* Sn2O3 (R-3): QSGW QSGW direct band gap 5.17 eV
* ordered MgTe0.5Se0.5 (R3m): QSGW QSGW direct band gap 4.01 eV